| compound | symmetry | system | method | remark | total magnetic moment per atom [μB/atom] | measured |
|---|---|---|---|---|---|---|
| LaYCr2O6 | P4/mmm | - | DFT (PBE) | not the ground state | 0.60 | - |
| BaMnWSiO6 | F-43m | - | DFT (PBEsol) | - | 0.38 | - |
| KBaVO3 | Cmce | - | r2SCAN meta-GGA | - | 0.00 | - |
| BaInCrF7 | C2/c | - | PBE+U | - | 0.00 | - |
| hcp Co | P6₃/mmc, No. 194 | - | DFT (PBEsol) | - | 1.58 | saturation moment per atom 1.7 μB (bulk) |
| AuNi₄Mn₂Si | R-3m, No. 166 | - | DFT (PBEsol) | - | 0.99 | - |
| ThCr2Si2-type Ni₂CeAs₂ | - | - | WC | doubtful | 0.07 | - |
| PdNi₂ | P-6m2, No. 187 | - | DFT (PBE) | - | 0.56 | - |
| Mn₂BaAs₂ | I4/mmm, No. 139 | - | DFT (PBE) | not the ground state | 0.78 | - |
| FeZrCa₂O₆ | Fm-3m, No. 225 | lattice parameters set to Sr₂ZrFeO₆ values | DFT (PBE) | - | 0.20 | - |
| Mg5Ni9P7 | P-6 | - | DFT (PBE) | - | 0.00 | - |
| MoSnO₄ | Cmmm, No. 65 | biaxially strained by +1.5% in the (001) plane | DFT-LDA | - | 0.29 | - |